ordered Li3Cd0.5Zn0.5 (R-3m), Li-site Mn (next to 1 Cd, 10 Li and 3 Zn), 1 in 24 by LAK → density of states within about 0.4 eV of the Fermi level 0.327 states/eV per atom, spin polarisation near the Fermi level -4.49 %, net spin moment of the cell 4.663 μB, largest spin moment on one atom 4.228 μB
PdZn (R-3m), neutral Zn antisite on the Pd site, 32-atom cell by LDA → density of states within about 0.4 eV of the Fermi level 0.359 states/eV per atom
TiTaNb2N4 (P3m1), N-site C (next to 3 Ta and 3 Ti), under +1.5% of biaxial strain in the (0001) plane, 25% C by LDA → density of states within about 0.4 eV of the Fermi level 0.342 states/eV per atom
CuAl3 (Pm-3m) by r2SCAN → density of states within about 0.4 eV of the Fermi level 0.337 states/eV per atom
TiTaNbAl9 (Cm) by r2SCAN → density of states within about 0.4 eV of the Fermi level 0.255 states/eV per atom, energy of mixing from TiNb2Al9 and TiTa2Al9 in the C2/m structure -0.392 meV/atom
Co2Ge (Pnma) by LDA → density of states within about 0.4 eV of the Fermi level 1.029 states/eV per atom, spin polarisation near the Fermi level -31.37 %, largest spin moment on one atom 0.715 μB
C14 TaMn2 by r2SCAN → density of states within about 0.4 eV of the Fermi level 1.346 states/eV per atom
HfCoB (P-62m) by PW91 (remark: doubtful: the average over energy may be far from the value at the Fermi level itself, and can even change the other way) → density of states within about 0.4 eV of the Fermi level 0.431 states/eV per atom
Pb2Ti2P3F3 (P2/m), P-site C (site 1 of 2), 1 in 9 by PBEsol → density of states within about 0.4 eV of the Fermi level 0.405 states/eV per atom
antifluorite Be2B, Be-site Al, 1 in 32 by PBEsol → density of states within about 0.4 eV of the Fermi level 0.255 states/eV per atom
PtSeTe (P3m1), neutral Te-on-Pt antisite, 27-atom cell by PBEsol (remark: doubtful) → density of states within about 0.4 eV of the Fermi level 0.364 states/eV per atom
LaNi2SnSi (I4mm), Si-site Ga, 1 in 5 by PBE → density of states within about 0.4 eV of the Fermi level 0.737 states/eV per atom